First-principles data

Crystal, Space group, System, Theory, Remark, Result, expt.
CoPtPdCu, F-43m, -, AM05, doubtful: it includes the strain energy of another functional's geometry, formation energy 0.02 eV/atom, -
CsAgBr2, P4/nmm, -, DFT (PBEsol), -, calculated band gap 1.68 eV, -
NdCu2GeP, I4mm, -, DFT (PBEsol), -, formation energy -0.66 eV/atom, -
GaAl4N5, I-4, +2% uniaxial strain along [110], DFT (PBEsol), -, "energy relative to the unstrained cell 3.173 meV/atom; uniaxial stress, positive in tension 4.880 GPa", -
InAl3Sb3As, P3m1, "biaxial ε_∥ = +2%, (11-20) plane", MS-B86bl, -, volume 30.4 Å³/atom, -
SrMoS3, Pm-3m, at 3 GPa, r2SCAN meta-GGA, -, density of states within about 0.2 eV of the Fermi level 0.479 states/eV per atom, -
FeRh2Pt3, Cm, at the lattice parameters of FeCo2Pt3, optPBE-vdW, -, calculated band gap 0.00 eV, -
Y2Fe3RuGe4, C222, -, MACE-MPA-0 (machine-learned potential), -, volume 16.5 Å³/atom, -
Cs2PtF6, P-3m1, -, HSE06@PBE, -, calculated band gap 4.85 eV, -
NaZnF3, R3c, -, r2SCAN meta-GGA, doubtful, hole mass (harmonic mean over directions) 1.639 m_e, -
FeB-type MnB, -, uniaxially strained by -0.75% along [010], DFT (PBEsol), -, net magnetic moment 0.88 μB/atom, unstrained MnB (Pnma): saturation moment per atom 0.97 μB (0 K)
Ru2NiAl3, P4/mmm, -, HSE06 hybrid DFT, -, calculated band gap 0.00 eV, -
Pb7SnTe8, Fm-3m, -, HSE06 hybrid DFT, -, volume 34.2 Å³/atom, -
Co4Ni3Ga, I4/mmm, at the lattice parameters of Pt4Ni3Ga, DFT-LDA, -, density of states within about 0.2 eV of the Fermi level 1.711 states/eV per atom; spin polarisation near the Fermi level -74.99 %; largest spin moment on one atom 1.609 μB, -
NbRuSi, P-62m, -, DFT-LDA, -, density of states within about 0.2 eV of the Fermi level 0.737 states/eV per atom, -
Ru2Nb2C3, C2/m, "biaxial ε_∥ = -1%, (010) plane", r2SCAN meta-GGA, -, volume 11.8 Å³/atom, -